DFT results

compound & case & theory & a-axis length [Å] & b lattice parameter [Å] & mean nearest-neighbour (NN) spacing [Å] & height difference Δz between the highest and lowest atoms [Å] & smallest first-neighbour distance of hafnium [Å] & longest center-to-vertex distance in the Hf coordination polyhedron [Å] \\
\hline
HfSnS2Se2 & sheet & PBEsol & 3.663 & 6.512 & 2.598 & 3.228 & 2.537 & 2.711 \\